Calculated properties

r2SCAN predicts that La diffusing by the vacancy mechanism in NiAl (Pm-3m, cubic) (on Al's site, paired with a vacancy of Al) has a Q_Bader(La), lowest-energy state of 1.19 e, a magnetic moment of La in the lowest-energy state of 0 μB, a relaxation volume Ω_rel of the lowest-energy state of 12.6 Å^3 and a minimum La-Ni distance in the ground state of 2.48 Å. r2SCAN predicts that an extra La atom in amorphous Nb2O5 (charge +3, mean over cells) (remark: a learned potential made the glass) has a Q_Bader(La) at the initial minimum of the migration path of 2.27 e, a total magnetic moment in the initial state of migration of 0.0 μB, a dNN(La) in the initial state of migration of 2.34 Å and a network deformation energy of the glass in the initial configuration of the diffusion hop of 2.37 eV.